DFT results

Within r²SCAN+rVV10 with HSE06 band edges, 1L MoTe2 in contact with PtTe (remark: this method failed a lab check: a barrier's change between two contacts, against spectra) is found to have a Schottky barrier to the conduction band of 0.947 eV and a Schottky barrier to the valence band of 0.429 eV.